Crystal, System, Method, Remark, Result
substitutional In on the Al or Ga site at the Al0.25Ga0.75As/GaAs(001) heterointerface, 2D concentration of 1.56×10¹⁴ atoms per cm², r²SCAN, -, ΔE_seg (GaAs bulk → interface) -0.03 eV; ΔE_seg (Al0.25Ga0.75As bulk → interface) 0.00 eV; partition energy in Al0.25Ga0.75As relative to GaAs -0.03 eV; change in the band offsets of Al0.25Ga0.75As relative to GaAs 0.00 eV
Ge(001)/NiGe(001) heterointerface with S atoms occupying Ge sites, 2D concentration of 1.03×10¹⁴ atoms per cm², r²SCAN, the contact is strongly strained; the reference site may not be converged; an idealized interface; this method failed its lab check, impurity energy at the interface relative to the Ge interior -2.15 eV; ΔE_seg (NiGe bulk → interface) -0.90 eV; energy to move the dopant from the germanium interior to the NiGe interior -1.26 eV
Ge substituting for Si at the NiSi(100)/Si(111) interface, 2D concentration of 1.3×10¹⁴ atoms per cm², HSE, the contact is strongly strained; an idealized interface; the same calculation in r2SCAN failed its lab check, impurity energy at the interface relative to the Si interior -0.01 eV; ΔE_seg (NiSi bulk → interface) -0.37 eV; energy to move the dopant from the silicon interior to the NiSi interior 0.36 eV
Sb in place of Si at the interface of TiC(111) on 4H-SiC(000-1), 3.05×10¹⁴ per cm², r²SCAN, a nearly equal site gives another shift; an idealized interface; this method failed its lab check on Si and Ge, impurity segregation energy at the interface with respect to the 4H-SiC bulk -0.20 eV
Cl interstitial at the C54-TiSi2(010)/Si(001) interface, 2D concentration of 1.35×10¹⁴ atoms per cm², r²SCAN, another sort of site lies lower; the contact is strongly strained; a lone dopant may differ; an idealized interface; this method failed its lab check, "impurity energy at the interface relative to the Si interior -2.05 eV; E_interface − E_bulk(C54-TiSi2) of the dopant -3.06 eV; difference in impurity formation energy, bulk C54-TiSi2 minus bulk Si 1.01 eV"
Al in place of Si at the interface of C54-TiSi2(111) on Si(001), 1.12×10¹⁴ per cm², HSE, the reference site may not be converged; an idealized interface; the same calculation in r2SCAN failed its lab check, "impurity energy at the interface relative to the Si interior -1.50 eV; E_interface − E_bulk(C54-TiSi2) of the dopant -0.77 eV; difference in impurity formation energy, bulk C54-TiSi2 minus bulk Si -0.73 eV"
C54-TiSi2(010) contact on Si(001) with C_Si at the interface, 2D concentration of 1.35×10¹⁴ atoms per cm², r²SCAN, another sort of site lies lower; the contact is strongly strained; an idealized interface; this method failed its lab check, "impurity energy at the interface relative to the Si interior -1.01 eV; E_interface − E_bulk(C54-TiSi2) of the dopant -2.82 eV; difference in impurity formation energy, bulk C54-TiSi2 minus bulk Si 1.82 eV"
substitutional As on the Si site at the Ti3SiC2(0001)/4H-SiC(0001) interface, 2D concentration of 0.76×10¹⁴ atoms per cm², r²SCAN, the reference site may not be converged; an idealized interface; this method failed its lab check on Si and Ge, impurity segregation energy at the interface with respect to the 4H-SiC bulk -1.85 eV; ΔE_seg (Ti3SiC2 bulk → interface) 2.27 eV
Sn impurity on the Ga site at the Pt(311)/GaN(10-10) interface, 2D concentration of 0.67×10¹⁴ atoms per cm², r²SCAN, the reference site may not be converged; an idealized interface; this method failed its lab check on Si and Ge, ΔE_seg (GaN bulk → interface) -1.50 eV
N substituting for Si at the NiSi(010)/Si(001) interface, 2D concentration of 0.84×10¹⁴ atoms per cm², r²SCAN, another sort of site lies lower; a nearly equal site gives another shift; an idealized interface; this method failed its lab check, impurity energy at the interface relative to the Si interior -2.13 eV; ΔE_seg (NiSi bulk → interface) -3.35 eV; n-SBH shift relative to the undoped interface 0.06 eV
Sc substituting for Co at the CoSi2(001)/Si(001) interface with a half monolayer of Co, 2D concentration of 1.69×10¹⁴ atoms per cm², HSE, another sort of site lies lower; the contact is strongly strained; a lone dopant may differ; an idealized interface; the same calculation in r2SCAN failed its lab check, ΔE_seg (CoSi2 bulk → interface) -2.57 eV
Pd in place of Ni at the interface of NiSi(001) on Si(001), 1.12×10¹⁴ per cm², HSE, the contact is strongly strained; an idealized interface; the same calculation in r2SCAN failed its lab check, ΔE_seg (NiSi bulk → interface) -0.37 eV
Se substituting for Ge at the NiGe(212)/Ge(001) interface, 2D concentration of 1.55×10¹⁴ atoms per cm², r²SCAN, the contact is strongly strained; the reference site may not be converged; an idealized interface; this method failed its lab check, impurity energy at the interface relative to the Ge interior -1.69 eV; ΔE_seg (NiGe bulk → interface) -0.65 eV; energy to move the dopant from the germanium interior to the NiGe interior -1.05 eV
"fluorine in an interstitial site at the interface between SiO2 and Si(001), rough-interface model", 2D concentration of 1.69×10¹⁴ atoms per cm², HSE, another sort of site lies lower; a lone dopant may differ; an idealized interface; this method failed its lab check, impurity energy at the interface relative to the Si interior -1.74 eV; dopant-induced potential step at the SiO2/Si interface (positive when SiO2 bands rise relative to Si) -0.25 eV
Pt in place of Ni at the interface of NiSi(101) on Si(111), 0.97×10¹⁴ per cm², r²SCAN, an idealized interface; this method failed its lab check, ΔE_seg (NiSi bulk → interface) -0.27 eV; n-SBH shift relative to the undoped interface -0.01 eV
graded SiO2/Si(111) interface containing interstitial chlorine, 2D concentration of 1.95×10¹⁴ atoms per cm², HSE, another sort of site lies lower; a lone dopant may differ; an idealized interface; this method failed its lab check, impurity energy at the interface relative to the Si interior -2.55 eV; dopant-induced potential step at the SiO2/Si interface (positive when SiO2 bands rise relative to Si) -0.13 eV
Ga substituting for Si at the PtSi(110)/Si(111) interface, 2D concentration of 1.3×10¹⁴ atoms per cm², HSE, an idealized interface; the same calculation in r2SCAN failed its lab check, impurity energy at the interface relative to the Si interior -1.48 eV; ΔE_seg (PtSi bulk → interface) -0.12 eV; energy to move the dopant from the silicon interior to the PtSi interior -1.36 eV; n-SBH shift relative to the undoped interface 0.09 eV
C54-TiSi2(311) contact on Si(111) with As_Si at the interface, 2D concentration of 1.3×10¹⁴ atoms per cm², r²SCAN, the contact is strongly strained; an idealized interface; this method failed its lab check, "impurity energy at the interface relative to the Si interior -0.80 eV; E_interface − E_bulk(C54-TiSi2) of the dopant -0.19 eV; difference in impurity formation energy, bulk C54-TiSi2 minus bulk Si -0.60 eV"
B in place of Si at the interface of TiSi(010) on Si(110), 1.59×10¹⁴ per cm², HSE, the contact is strongly strained; the reference site may not be converged; an idealized interface; the same calculation in r2SCAN failed its lab check, impurity energy at the interface relative to the Si interior -1.48 eV; ΔE_seg (TiSi bulk → interface) -0.57 eV; energy to move the dopant from the silicon interior to the TiSi interior -0.92 eV
"S in place of Si at the interface of CoSi2(001) on Si(001), with half a plane of Co", 0.84×10¹⁴ per cm², r²SCAN, another sort of site lies lower; the contact is strongly strained; an idealized interface; this method failed its lab check, impurity energy at the interface relative to the Si interior -1.52 eV; ΔE_seg (CoSi2 bulk → interface) -0.89 eV